Computed values

r2SCAN meta-GGA predicts that monoclinic Sr₂Sn(OH)₈ [P2₁/c] has a distance to the next valence band of 0.00 eV.
r2SCAN+rVV10 predicts that tetragonal ordered TlI₀.₈Cl₀.₂ [I4] has a quadrupole coupling size (Cl) of 0.642 MHz and a highest NQR line (Cl) of 0.321 MHz.
r2SCAN+rVV10 predicts that monoclinic Ba₂Cu₂PaSe₅ [C2/m] has an electron density of states mass of 0.66 m_e, an effective density of conduction states at 300 K of 1.3e+19 per cm³, a distance to the next conduction band of its spin of 0.45 eV, a hole mass of 28 m_e, a hole density of states mass of 18 m_e and an effective density of valence states at 300 K of 1.9e+21 per cm³.
r2SCAN meta-GGA predicts that cubic CaAu₇ [Fm3̄m] has a unscreened plasma energy of free electrons of 6.65 eV, a plasmonic quality −ε1/ε2 at 633 nm of 1.3, a sunlight absorbed by an opaque piece of 26 %, a daylight through a 10 nm film of 39 % and a mean interband ε2 from 800 to 2500 nm of 36.
r2SCAN+rVV10 predicts that monoclinic C₃H₃KO₃ [P2₁/c] has an electron mass (along b) of 2.4 m_e and an electron mass (along a) of 3.2 m_e.
r2SCAN+rVV10 predicts that cubic Cs₂LiEuBr₆ [Fm3̄m] has a shear modulus of 10.9 GPa, a Young's modulus of 27.9 GPa, a Poisson ratio of 0.28, a density of 4.46 g/cm³, a hydrostatic bulk modulus of 21.6 GPa and a universal anisotropy index of 0.01.
r2SCAN+rVV10 gives orthorhombic FrRbS₂ [Imm2] a mean Bader charge (Fr) of 0.79 e, a mean Bader charge (Rb) of 0.82 e and a mean Bader charge (S) of -0.81 e.
r2SCAN+U+rVV10 predicts that NaV3Cl8 [R-3m] has a volume of 22.3 Å³/atom.
r2SCAN+rVV10 predicts that tetragonal LiAlH₄ [I4₁/a] has a gap slope with pressure of -74.8 meV/GPa, a calculated gap slope with log volume of 1.93 eV, a calculated least direct gap slope with log volume of 2.06 eV and a hydrostatic bulk modulus of 25.7 GPa.
r2SCAN+rVV10 predicts that triclinic Cu₂Au₂Se₇ [P1̄] has an elastic constant (C45) of 8.1 GPa, an elastic constant (C46) of -3.9 GPa and an elastic constant (C56) of -3.8 GPa.
r2SCAN meta-GGA predicts that monoclinic KYb(CO₃)₂ [C2/c] has an electrons per atom (filled shells, C 2p) of 1.4, a band centre from the valence band top (filled shells, C 2p) of -6.15 eV, an electrons per atom (filled shells, O 2p) of 4.8 and a band centre from the valence band top (filled shells, O 2p) of -3.32 eV.
r2SCAN+U gives tetragonal BaCeTi₂O₅ [P4/mmm] a mean Bader charge (Ba) of 1.56 e, a mean Bader charge (Ce) of 1.84 e, a mean Bader charge (Ti) of 1.77 e and a mean Bader charge (O) of -1.39 e.
r2SCAN meta-GGA predicts that orthorhombic ordered K₂CdSn₀.₅Ge₀.₅ [Amm2] has a gap slope with pressure of -53.8 meV/GPa, a calculated gap slope with log volume of 0.86 eV, a calculated least direct gap slope with log volume of 0.25 eV and a hydrostatic bulk modulus of 16.0 GPa.
r2SCAN shifted to the HSE06 gap gives tetragonal ordered Ba₀.₅Ca₀.₅F₂ [I4₁/amd] an onset of direct absorption at 1 per μm of 9.04 eV, a calculated onset above band gap of 0.30 eV, an onset of direct absorption at 10 per μm of 9.58 eV, a direct absorption at 589 nm of 0.00 per μm and an efficiency of an ideal solar cell 0.5 μm thick by direct absorption of 0.0 %.
r2SCAN meta-GGA predicts that tetragonal Mg₅Cu [P4/mmm] has a field gradient Vzz (Cu) of 1.52 ×10²¹ V/m², a field gradient's asymmetry (Cu) of 0.00, a quadrupole coupling size (Cu) of 8.11 MHz and a highest NQR line (Cu) of 4.05 MHz.
r2SCAN meta-GGA gives tetragonal BiAlO₃ [P4mm] a calculated least direct gap with spin-orbit coupling of 2.56 eV.